First-principles data

Calculations on SrSb4O6Br2 (I4/mmm) (+0.75% biaxial strain in the (001) plane) with vdW-DF3-opt1 yield a cell volume per atom of 17.8 A^3/atom.